First-principles data

## SnGe2S3 in Immm
PBEsol results
lattice constant a: 3.859 Å
lattice constant b: 5.493 Å
lattice constant c: 11.66 Å
density: 4.838 g/cm³
mean distance to the nearest neighbour: 2.679 Å

## In4YSc3N8 in P3m1
r2SCAN results
lattice constant a: 3.604 Å
lattice constant c: 21.91 Å
density: 5.355 g/cm³
mean distance to the nearest neighbour: 2.140 Å
shortest distance from Y to its first shell of neighbours: 2.193 Å
longest distance from Y to its first shell of neighbours: 2.321 Å

## PtBi4 in P4/nbm
PBE results
lattice constant a: 6.714 Å
lattice constant c: 6.397 Å
density: 11.88 g/cm³
mean distance to the nearest neighbour: 2.955 Å

## ordered Ba0.5Sr0.5RuO3 in Fm-3m, -1.5% biaxial strain in the (111) plane
PBEsol results
lattice constant a: 7.856 Å
density: 7.171 g/cm³
mean distance to the nearest neighbour: 2.121 Å
shortest distance from O to its first shell of neighbours: 1.964 Å
longest distance from O to its first shell of neighbours: 1.964 Å
strain normal to the (111) plane: 1.344 %

## ordered PtSi0.25Ge0.75 in Pm, -1% biaxial strain in the (010) plane
PBEsol results
lattice constant a: 5.651 Å
lattice constant b: 3.716 Å
lattice constant c: 5.997 Å
density: 13.53 g/cm³
mean distance to the nearest neighbour: 2.459 Å
shortest distance from Si to its first shell of neighbours: 2.396 Å

## B2 AuZn in Pm-3m
PBE results
lattice constant a: 3.187 Å
density: 13.46 g/cm³
mean distance to the nearest neighbour: 2.760 Å
shortest distance from Au to its first shell of neighbours: 2.760 Å
longest distance from Au to its first shell of neighbours: 2.760 Å
lab value: a = 3.152 Å (CsCl type (B2))

## Li2NiCr3O8 in R-3m
PBE+U results
lattice constant a: 5.860 Å
lattice constant c: 14.57 Å

## ZrTi2N3 in C2/m, Immm order
r2SCAN results
lattice constant a: 5.362 Å
lattice constant b: 9.274 Å
lattice constant c: 3.087 Å
density: 6.059 g/cm³
mean distance to the nearest neighbour: 2.137 Å

## ordered Ni3Ge0.5Si0.5 in P4/mmm
PBEsol results
lattice constant a: 3.494 Å
lattice constant c: 6.989 Å
density: 8.815 g/cm³
mean distance to the nearest neighbour: 2.447 Å
shortest distance from Ge to its first shell of neighbours: 2.471 Å
longest distance from Ge to its first shell of neighbours: 2.502 Å

## Rb2CrSn3O9 in P63/mmc
PBE+U results
lattice constant a: 7.234 Å
lattice constant c: 10.28 Å

## Ti2TaNb2N5 in C2/m
PBEsol results
lattice constant a: 10.13 Å
lattice constant b: 3.037 Å
lattice constant c: 7.523 Å
density: 8.805 g/cm³
mean distance to the nearest neighbour: 2.126 Å
β of the conventional cell: 119.7 °

## perovskite-type ScRh3B
r2SCAN results
lattice constant a: 4.096 Å
density: 8.806 g/cm³
mean distance to the nearest neighbour: 2.218 Å
lab value: a = 4.078 Å (antiperovskite)

## L21 MnCo2Si, at 2.5 GPa
PBEsol results
lattice constant a: 5.541 Å
density: 7.842 g/cm³
mean distance to the nearest neighbour: 2.399 Å
shortest distance from Mn to its first shell of neighbours: 2.399 Å
longest distance from Mn to its first shell of neighbours: 2.399 Å
change in volume: -0.993 %
lab value: MnCo2Si (L21 full Heusler, Fm-3m) at ambient pressure: a = 5.656 Å

## PtSeS in P3m1, +3% biaxial strain in the (0001) plane
r²SCAN+D3(BJ) results
lattice constant a: 3.744 Å
lattice constant c: 14.64 Å
density: 8.580 g/cm³
mean distance to the nearest neighbour: 2.473 Å
shortest distance from S to its first shell of neighbours: 2.436 Å
longest distance from S to its first shell of neighbours: 2.447 Å

## RuV2NbO8 in Cm, +0.75% uniaxial strain along [001]
PBEsol results
lattice constant a: 12.10 Å
lattice constant b: 3.862 Å
lattice constant c: 6.452 Å
density: 4.888 g/cm³
mean distance to the nearest neighbour: 1.835 Å
shortest distance from Nb to its first shell of neighbours: 1.794 Å

## Ti2Ga6C in Fm-3m
PBEsol results
lattice constant a: 8.134 Å
density: 6.493 g/cm³

## hexagonal La2O3 in P-3m1
PBE results
lattice constant a: 3.940 Å
lattice constant c: 6.188 Å
density: 6.502 g/cm³
mean distance to the nearest neighbour: 2.444 Å
shortest distance from O to its first shell of neighbours: 2.370 Å
longest distance from O to its first shell of neighbours: 2.742 Å
lab value: a = 3.93, c = 6.11 Å (La2O3 type (D5_2)), density = 6.51 g/cm³ (hexagonal, X-ray)

## iron monoantimonide in P6_3/mmc, no spin
PBE results
lattice constant a: 3.964 Å
lattice constant c: 5.026 Å
density: 8.626 g/cm³
mean distance to the nearest neighbour: 2.562 Å
lab value: FeSb (NiAs type, P63/mmc): a = 4.068 Å; FeSb (hexagonal, P63/mmc): density = 8.05 g/cm³ (X-ray diffraction)

## TaW in Cmmm
PBE results
lattice constant a: 3.242 Å
lattice constant b: 4.622 Å
lattice constant c: 4.549 Å
density: 17.77 g/cm³
mean distance to the nearest neighbour: 2.793 Å
shortest distance from W to its first shell of neighbours: 2.793 Å

## sodium yttrium bromide in Fm-3m, at 2 GPa
r2SCAN results
lattice constant a: 10.82 Å
density: 3.340 g/cm³
mean distance to the nearest neighbour: 2.924 Å
shortest distance from Y to its first shell of neighbours: 2.714 Å
longest distance from Y to its first shell of neighbours: 2.714 Å
change in volume: -8.083 %

## IrPtGeSi in Pmn21
PBEsol results
lattice constant a: 3.600 Å
lattice constant b: 5.487 Å
lattice constant c: 6.103 Å
density: 13.44 g/cm³
mean distance to the nearest neighbour: 2.434 Å

## ordered Ba0.5Sr0.5NbO3 in P4/mmm, at 5 GPa
r2SCAN results
lattice constant a: 4.035 Å
lattice constant c: 8.066 Å
density: 6.408 g/cm³
mean distance to the nearest neighbour: 2.175 Å
shortest distance from Nb to its first shell of neighbours: 1.989 Å
longest distance from Nb to its first shell of neighbours: 2.044 Å

## FeCoPtNi in Pmmm, +1.6% biaxial strain in the (010) plane
PBEsol results
lattice constant a: 3.641 Å
lattice constant b: 3.539 Å
lattice constant c: 3.744 Å
density: 12.69 g/cm³
mean distance to the nearest neighbour: 2.539 Å
shortest distance from Co to its first shell of neighbours: 2.539 Å

## Ga2AlSb3 in P3m1
PBE results
lattice constant a: 4.400 Å
lattice constant c: 10.77 Å
density: 4.891 g/cm³
mean distance to the nearest neighbour: 2.692 Å